Computed values

MoBr4 + SiH(CH3)3 → MoHBr3 + SiBr(CH3)3 TS (ligand exchange, gas phase), triplet path | ωB97X-D3(BJ) | Mo-Br distance (breaking bond) 2.56 Å | Mo-Br Mayer bond order (breaking bond) 0.77 | Si-H distance (breaking bond) 1.76 Å | Si-H Mayer bond order (breaking bond) 0.30 | Mo-H distance (forming bond) 1.70 Å | Mo-H Mayer bond order (forming bond) 0.61
gas-phase reaction between MoO2Br2 and GeH3 yielding MoO2Br and GeH3Br by abstraction | ωB97X-D3(BJ) | Mo-Br distance (reacting bond in the first reactant) 2.38 Å | Mo-Br Mayer bond order (reacting bond in the first reactant) 1.03 | Hirshfeld charge on the Mo in the first reactant 0.83 e